Simulation summary

At the HSE06 with spin-orbit coupling level, BiScTe3 [R3m, no. 160] shows a calculated energy band gap of 0.00 eV.